Crystal  Symmetry  Case  Method  Remark  Result  measured
monoclinic Ga15InGe8S8  C2  (22-1) face  DFT (r2SCAN)  -  surface formation energy 0.65 J m-2  -
hexagonal LaPdAs (lanthanum palladium arsenide)  P63/mmc  (10-13) face  DFT (r2SCAN)  -  surface formation energy 1.11 J m-2  -
Mn2SiO4  Pnma  -  hybrid DFT (HSE06)  -  enthalpy of formation -2.40 eV/atom  formation enthalpy -1730.5 kJ/mol (298 K)
orthorhombic ScC (scandium monocarbide)  Pnma  (111) face  DFT (r2SCAN)  -  surface formation energy 1.80 J m-2  -
rhombohedral Y-V-Co compound Y3VCo8  R-3m  -  DFT (r2SCAN)  -  mean atomic volume 14.9 Å³/atom  -
monoclinic Ba2ErBiO6 (barium erbium bismuth oxide)  C2/m  germanium-on-bismuth substitution  r²SCAN, against HSE06's band edges  4f levels left out  acceptor energy level E_A measured from the top of the valence band 1.25 eV; depth ΔE of the deepest defect level from the closer of E_c and E_v 1.25 eV  -
hexagonal Bi2Ge2Te5  P-3m1  -  DFT (r2SCAN)  -  optical permittivity ε_opt 34.72  -
SrZnO2  Pnma  interstitial Se  DFT (r2SCAN)  -  Se–host binding energy for a single guest atom -2.56 eV; relaxation volume of one Se interstitial 26.4 Å3; net cell magnetic moment change ΔM for one added Se atom 0.00 Bohr magnetons  -
monoclinic NiOsSb6 (nickel osmium antimonide)  C2/m  -  DFT (PBEsol)  -  mean atomic volume 24.2 Å³/atom  -
trigonal La2SbI2  P-3m1  -  vdW-DF3-opt2  -  enthalpy of formation -1.43 eV/atom  -
rhombohedral Mo-Fe compound Mo6Fe7  R-3m  (0001) face  DFT (r2SCAN)  on the Mo side of (0001), next to Mo  H2 dissociation barrier relative to the adsorbed molecule at the r2SCAN level 0.02 eV; H2 dissociation TS energy (r2SCAN) -0.55 eV  -
cubic YIrSi (yttrium iridium silicide)  P213  -  DFT (r2SCAN)  -  rms electron velocity at the Fermi level 5.06 10⁵ m/s; a-axis plasma frequency 2.81 eV; ω_p (E ∥ b) 2.81 eV; intraband plasma frequency for c-axis polarisation 2.81 eV  -